Calculated properties

Task: estimate the r2SCAN+rVV10 result for K2SbAs3Te2 (P-1).
Answer: cell volume per atom 33 Å^3/atom

Task: estimate the r2SCAN+U+rVV10 result for CrInCl3 (Cc, #9).
Answer: theoretical Eg^dir 0.86 eV

Q: What does DFT (PBE) give for CdCs2Te2 (Ibam, #72) (no spin)?
A: The heat of formation is -0.9 eV per atom.

Task: estimate the DFT (PBE) result for NiPrO3 (Pnma, #62).
Answer: heat of formation -2.1 eV per atom

Task: estimate the r2SCAN+rVV10 result for PdTeS (P-1).
Answer: calculated density 7.08 g/cc, E_coh 3.64 eV per atom and N(EF) 0.242 per eV per atom

Q: What does DFT (PBE) give for BaCd2P2 (Pnnm)?
A: The net magnetization is 0.0 μB/atom.

Q: What does r2SCAN+U give for Cs2CoO3 (Cmcm)?
A: The highest magnetic moment on any atom is 2.15 μB, the spontaneous magnetization is 0.00 T and the ferromagnetic stabilization energy relative to the lowest competing magnetic order is -28.9 meV per magnetic atom.

Q: What does DFT (r2SCAN) give for FeYN2 (P4/mmm, #123)?
A: The highest magnetic moment on any atom is 2.24 μB, the spontaneous magnetization is 0.00 T, the spin polarization ratio at the Fermi energy (absolute value) is 0.0 % and the ferromagnetic stabilization energy relative to the lowest competing magnetic order is -166.5 meV per magnetic atom.

Q: What does DFT (r2SCAN) give for Sc3MnC4 (Immm) (no spin)?
A: The heat of formation is -0.5 eV per atom.

Q: What does DFT (r2SCAN) give for Pb6GdLi (Fm-3m, #225)?
A: The net magnetization is 0.0 μB/atom.

Q: What does r2SCAN+U give for K2NiF4-type K2CoF4 (I4/mmm)?
A: The theoretical electronic band gap is 3.9 eV.

Task: estimate the the learned potential PET-OMATPES, at its own relaxed structure and not DFT's result for ULa2Sb2As3 (P4/nmm, #129).
Answer: volume V after geometry optimisation with a machine-learned force field 27.67 Å^3/atom, ML-potential energy of formation for structures optimised with the same potential -1.119 eV per atom and formation energy with respect to competing phases, with relaxations and energies from the same ML interatomic potential 104 meV atom⁻¹